{"compound": "YIrGe2", "space_group": "Immm", "method": "r²SCAN", "density of states at the Fermi energy [per eV per atom]": 0.29}
{"compound": "orthorhombic Ag4CaY", "space_group": "Cmmm", "method": "r²SCAN", "density of states at the Fermi energy [per eV per atom]": 0.49}
{"compound": "orthorhombic Fe2NiTe2", "space_group": "Ibam", "method": "r2SCAN+rVV10", "density of states at the Fermi energy [per eV per atom]": 0.082}
{"compound": "hexagonal FeMn3Nb2", "space_group": "P6_3/mmc", "method": "r²SCAN", "density of states at the Fermi energy [per eV per atom]": 0.75}
{"compound": "hexagonal Au4BaSn6", "space_group": "P-6m2", "method": "r²SCAN", "density of states at the Fermi energy [per eV per atom]": 0.36}
{"compound": "tetragonal Ba2Pt5Si", "space_group": "I4mm", "method": "r²SCAN", "density of states at the Fermi energy [per eV per atom]": 0.33}
{"compound": "tetragonal RuSc2Y", "space_group": "P4/mmm", "method": "r²SCAN", "density of states at the Fermi energy [per eV per atom]": 0.97}
{"compound": "orthorhombic Co4Ge4Ti3", "space_group": "Immm", "method": "r²SCAN", "density of states at the Fermi energy [per eV per atom]": 0.43}
{"compound": "cubic NiPtScZn", "space_group": "F-43m", "method": "r²SCAN", "density of states at the Fermi energy [per eV per atom]": 0.57}
{"compound": "hexagonal AlLa2Pd3", "space_group": "P6_3/mmc", "method": "r²SCAN", "density of states at the Fermi energy [per eV per atom]": 0.88}
{"compound": "tetragonal Al10La2Pd", "space_group": "I4/mmm", "method": "r²SCAN", "density of states at the Fermi energy [per eV per atom]": 0.25}
{"compound": "orthorhombic Ge2RhZr", "space_group": "Pbam", "method": "r²SCAN", "density of states at the Fermi energy [per eV per atom]": 0.59}